DFT results

## Cu3(PF6)F6 (space group Im-3m)
DFT-r2SCAN results
states at the Fermi level: 0.52 per eV per atom

## CrAlSi (space group Fdd2, no. 43)
DFT-r2SCAN results
states at the Fermi level: 0.21 per eV per atom

## Ni6SnS2 (space group I4mm, no. 107)
DFT-r2SCAN results
states at the Fermi level: 0.55 per eV per atom

## Ta2NbIn (space group P4/mmm, no. 123)
DFT-r2SCAN results
states at the Fermi level: 0.48 per eV per atom